First-principles data

When Mg on Si's site next to Si on C's site in 4H-SiC (P63mc) (4H polytype, charge +1, spin 1/2, on the hexagonal site of Si and the quasi-cubic site of C, about Cs symmetry, nucleus: Si with 3 C at 1.86 to 1.89 Å and 1 Si at 2.47 Å, 2.47 Å from the atom with the most spin, mean of 2 alike) is calculated with PBEsol on HSE06 geometries (remark: this charge is never the stable one; the isotropic part lacks core polarization), the ²⁹Si isotropic hyperfine coupling constant is -92.2 MHz and the ²⁹Si anisotropic HFCC A_aniso (A∥ = A_iso + 2A_aniso) is -19.7 MHz.
When a Te–Al defect pair (Te_Si–Al_Si) in Si (charge 0, spin 1/2, about C3v symmetry, nucleus: Si with 4 Si at 2.36 Å, 4.49 Å from the atom with the most spin, mean of 3 alike) is calculated with PBEsol on HSE06 geometries (remark: the cell is far too small for this state; the isotropic part lacks core polarization), the ²⁹Si isotropic hyperfine coupling constant is -23.7 MHz and the ²⁹Si anisotropic HFCC A_aniso (A∥ = A_iso + 2A_aniso) is 0.04 MHz.
When a Zr–B defect pair (Zr_Si–B_Si) in alpha-quartz SiO2 (P3221) (charge 0, spin 1/2, about C1 symmetry, nucleus: Si with 4 O at 1.60 to 1.61 Å, 4.3 Å from the atom with the most spin) is calculated with PBEsol on HSE06 geometries (remark: the isotropic part lacks core polarization), the ²⁹Si isotropic hyperfine coupling constant is -1.50 MHz and the ²⁹Si anisotropic HFCC A_aniso (A∥ = A_iso + 2A_aniso) is -0.25 MHz.
We ran r2SCAN on HSE06 geometries on substitutional Pd on the Si site (Pd_Si) in zinc-blende Si0.5Ge0.5 (F-43m) (an ordered alloy, charge +1, spin 1/2, about C3v symmetry, nucleus: Si with 4 Ge at 2.40 Å, 10.02 Å from the atom with the most spin, mean of 3 alike) (remark: sensitive to the k-mesh; rough, as it's sensitive to the k-mesh; the isotropic part lacks core polarization) and found that its ²⁹Si isotropic hyperfine coupling constant is -4.63 MHz and its ²⁹Si anisotropic HFCC A_aniso (A∥ = A_iso + 2A_aniso) is -1.20 MHz.
When a Hf–Ge defect pair (Hf_Si–Ge_Si) in β-Si3N4 (charge -1, spin 1/2, about C1 symmetry, nucleus: Si with 4 N at 1.65 to 1.75 Å, 3.06 Å from the atom with the most spin) is calculated with DD-PBE0 on HSE06 geometries (remark: this charge is never the stable one; the isotropic part lacks core polarization), the ²⁹Si isotropic hyperfine coupling constant is -61.1 MHz and the ²⁹Si anisotropic HFCC A_aniso (A∥ = A_iso + 2A_aniso) is -2.98 MHz.
When substitutional Co on the Si site (Co_Si) in Si2N2O (Cmc21) (charge -1, spin 2, about C1 symmetry, nucleus: Si with 1 O at 1.63 Å and 3 N at 1.68 to 1.74 Å, 2.96 Å from the atom with the most spin) is calculated with HSE06 (remark: the isotropic part lacks core polarization), the ²⁹Si isotropic hyperfine coupling constant is -1.15 MHz and the ²⁹Si anisotropic HFCC A_aniso (A∥ = A_iso + 2A_aniso) is -0.44 MHz.
When F on O's site next to Si on Hf's site in monoclinic HfO2 (P21/c) (charge 0, spin 1/2, on the O site with 3 Hf at a mean 2.08 Å, about C1 symmetry, nucleus: Si with 3 O at 1.68 to 1.72 Å, part of the defect and with the most spin) is calculated with DD-PBE0 on HSE06 geometries (remark: the isotropic part lacks core polarization), the ²⁹Si isotropic hyperfine coupling constant is -1891 MHz and the ²⁹Si anisotropic HFCC A_aniso (A∥ = A_iso + 2A_aniso) is -56.7 MHz.
When a N–B defect pair (N_O–B_Si) in HfSiO4 (I41/amd) (charge +3, spin 1/2, about C1 symmetry, nucleus: Si with 4 O at 1.62 to 1.64 Å, 3.06 Å from the atom with the most spin) is calculated with r2SCAN on HSE06 geometries (remark: the isotropic part lacks core polarization), the ²⁹Si isotropic hyperfine coupling constant is -0.06 MHz and the ²⁹Si anisotropic HFCC A_aniso (A∥ = A_iso + 2A_aniso) is -0.47 MHz.
We ran PBEsol on HSE06 geometries on a Si–Ga defect pair (Si_As–Ga_As) in GaAs (gallium arsenide) (charge 0, spin 1/2, about C1 symmetry, nucleus: Si with 4 Ga at 2.36 to 2.45 Å, part of the defect, 4.09 Å from the atom with the most spin) (remark: sensitive to the k-mesh; the isotropic part lacks core polarization) and found that its ²⁹Si isotropic hyperfine coupling constant is -0.77 MHz and its ²⁹Si anisotropic HFCC A_aniso (A∥ = A_iso + 2A_aniso) is -1.70 MHz.